{"formula": "MnGa2Cl4", "sg": "Pbam", "xc": "r²SCAN+U+rVV10 shifted to the HSE06 gap", "long-wavelength limit of the optical refractive index n∞": 2.06, "electronic part of the relative permittivity (εel)": 4.23, "n(589 nm)": 2.15, "birefringence Δn at long wavelengths": 0.035, "Δn at 589 nm": 0.047, "constringence": 15}
{"formula": "Mo2O15P4", "sg": "P21, no. 4", "xc": "r²SCAN+U shifted to the HSE06 gap", "long-wavelength limit of the optical refractive index n∞": 1.76, "electronic part of the relative permittivity (εel)": 3.09, "n(589 nm)": 1.79, "birefringence Δn at long wavelengths": 0.099, "Δn at 589 nm": 0.109, "constringence": 28}
{"formula": "C8H14Cl2Cu2N4S2", "sg": "P21/c, no. 14", "xc": "r²SCAN+rVV10 shifted to the HSE06 gap", "long-wavelength limit of the optical refractive index n∞": 1.90, "electronic part of the relative permittivity (εel)": 3.61, "n(589 nm)": 2.04, "birefringence Δn at long wavelengths": 0.252, "Δn at 589 nm": 0.392, "direct-transition absorption onset at α = 1 × 10⁴ cm⁻¹ [eV]": 2.59}
{"formula": "KNaNp2Br8", "sg": "P-1", "xc": "r²SCAN+rVV10 shifted to the HSE06 gap", "long-wavelength limit of the optical refractive index n∞": 1.78, "electronic part of the relative permittivity (εel)": 3.18, "n(589 nm)": 1.83, "birefringence Δn at long wavelengths": 0.105, "Δn at 589 nm": 0.134, "constringence": 23}